Within MACE-MPA-0 (machine-learned potential), tetragonal Ti$_2$RuCu (110) (P4/mmm) (4.3 Å film) is found to have a surface energy γ of 1.83 J m-2.
Within DFT (LDA), a substitutional oxygen impurity at the nitrogen site (site 2 of 2) in beta-Si$_3$N$_4$ (1 in 16) (remark: doubtful: it includes the strain energy of another functional's geometry) is found to have a substitution energy of 1.30 eV.
Within DFT-PBEsol, a neutral F interstitial in Si2CGe (P3m1) (36-atom cell) is found to have a density of states within about 0.4 eV of the Fermi energy of 0.192 states/eV per atom.
Within SCAN, trigonal In$_2$AlP$_2$As (11-20) (P3m1) (4.1 Å film) is found to have an ionization potential of 5.71 eV.
WMo3 (Cmme) was studied in EAM (force field), where its cell volume per atom equals 15.7 Å³/atom.
Within DFT (LDA), orthorhombic TiAl$_2$ (Cmmm) is found to have a ΔE$_f$ of -0.46 eV per atom.
monoclinic Pt$_4$GeSi$_3$ (Pm) was studied in DFT-r2SCAN, where its density of states within about 0.4 eV of the Fermi energy equals 0.248 states/eV per atom.
A sheet of 3R-WS2 (R3m) (2 layers) was studied in PBE+D3(BJ), where its average nearest-neighbor distance equals 2.409 Å, its thickness between the outermost atoms equals 9.219 Å and its average interlayer spacing equals 6.066 Å.
Within PET-OMat-S+D3(BJ) (machine-learned potential), monoclinic MgSiO$_3$ (100) (C2/m) (10.3 Å film) is found to have a surface energy γ of 1.28 J m-2.
monoclinic SnGeSeS$_3$ (Pm) was studied in r2SCAN+D3(BJ), where its m$_e$* equals 0.47 m_0.
monoclinic BiSb$_3$Te$_6$ (Cm) was studied in PBEsol+D3 (remark: doubtful: it includes the strain energy of another functional's geometry), where its ΔE$_f$ equals -0.16 eV per atom.
A neutral germanium interstitial in tetragonal PbSiGe$_2$ (P-4m2) (32-atom cell, from the pure elements) was studied in DFT-r2SCAN (remark: doubtful: it includes the strain energy of another functional's geometry), where its formation energy equals 3.27 eV.
Within DFT-PBEsol, rock salt ScBi (110) (10.5 Å film) is found to have a density of states within about 0.2 eV of the Fermi energy of 0.397 states/eV per atom.
Within DFT-PBE, orthorhombic Ga$_2$TeS (Pmn2$_1$) is found to have a density of 4.329 g/cc, an average nearest-neighbor distance of 2.434 Å, a cell parameter a of 3.987 Å, a cell parameter along the b axis of 6.191 Å, a length of lattice vector c of 9.297 Å and an average distance d$_{avg}$ from Te to the 3 nearest atoms of 2.671 Å.
A (0001) slab of NbSi$_2$ (about 9 Å thick, with Ti for the outermost Nb) was studied in DFT-PBEsol, where its work function Φ equals 3.93 eV.
A free-standing 2D crystal of ZrCl$_2$ was studied in HSE06@PBE, where its electron affinity (EA) equals 2.46 eV.
Within MS2, a substitutional tellurium impurity at the phosphorus site (site 2 of 2) in monoclinic TaNbP$_2$ (Pc) (1 in 16) (remark: doubtful) is found to have a calculated occupied-unoccupied gap of 0.000 eV.
Within DFT-r2SCAN, trigonal In$_2$GaPAs$_2$ (11-20) (P3m1) (6.3 Å film) is found to have an electron affinity (EA) of 4.50 eV.
tetragonal NbNiAl$_2$ (100) (I-4m2) (7.5 Å film) was studied in DFT-PBE (remark: doubtful: it includes the strain energy of another functional's geometry), where its surface energy γ equals 1.83 J m-2.
hexagonal Ta$_4$NbVN$_6$ (P-6) was studied in optB88-vdW, where its calculated band-gap energy equals 0.00 eV.
Within DFT-PBEsol, monoclinic Hf$_3$Zr$_3$N$_6$S$_2$O (Cm) is found to have a cell volume per atom of 13.2 Å³/atom.
Within DFT-r2SCAN, a neutral O vacancy (site 2 of 4) in WRu3O8 (Pmmm) (24-atom cell) (remark: doubtful: the cells may differ in a second way, such as a distortion that only some of them made, so their differences needn't come from the stated change) is found to have a density of states within about 0.4 eV of the Fermi energy of 0.653 states/eV per atom.
Within DFT-PBEsol, tetragonal CaMnSi (100) (P4/nmm) (7.8 Å film) is found to have an average nearest-neighbor distance of 2.511 Å, a slab thickness between the outermost nuclei of 6.230 Å and a closest atom–atom distance of 2.268 Å.
Within optB88-vdW, a free-standing 2D crystal of monoclinic LaYC$_2$I$_2$ (Cm) (1 layer) is found to have a ΔE$_f$ of -1.14 eV per atom.